DFT results

## Ag2Hg4Ni3F30 (P-1)
r2SCAN+rVV10 results
bulk modulus: 37 GPa

## Zr4Mo3C2N2 (I4/mmm)
r²SCAN results
bulk modulus: 247 GPa